When an Al substitutional on Y (AlY) in bixbyite Y2O3 (charge -1, spin 1/2, on the Y site with 6 O at a mean 2.28 Å, about C1 symmetry, nucleus: Y with 6 O at 2.22 to 2.38 Å, 3.83 Å from the atom with the most spin) is calculated with r2SCAN on HSE06 geometries (remark: hardly checked against measurements for such a metal; the orbital term is left out, and may be large; the isotropic part lacks core polarization), the isotropic part of the ⁸⁹Y hyperfine tensor is -12.6 MHz and the ⁸⁹Y dipolar hyperfine coupling constant T (A∥ = A_iso + 2T) is -2.06 MHz.
When the Y-Y pair (YAl–YAl) in α-Al2O3 [R-3c] (charge -1, spin 1/2, about C1 symmetry, nucleus: Y with 7 O at 2.09 to 3.02 Å, part of the defect, 3.25 Å from the atom with the most spin) is calculated with DD-PBE0 on HSE06 geometries (remark: hardly checked against measurements for such a metal; the orbital term is left out, and may be large; the isotropic part lacks core polarization), the isotropic part of the ⁸⁹Y hyperfine tensor is -25.6 MHz and the ⁸⁹Y dipolar hyperfine coupling constant T (A∥ = A_iso + 2T) is -3.29 MHz.
We ran DD-PBE0 on HSE06 geometries on the C-Y pair (CN–YAl) in wurtzite AlN [P6_3mc] (charge 0, spin 1/2, about C3v symmetry, nucleus: Y with 4 N at 2.16 to 2.98 Å and 1 C at 2.22 Å, part of the defect, 2.22 Å from the atom with the most spin) (remark: the isotropic part lacks core polarization) and found that its isotropic part of the ⁸⁹Y hyperfine tensor is -134 MHz and its ⁸⁹Y dipolar hyperfine coupling constant T (A∥ = A_iso + 2T) is -12.5 MHz.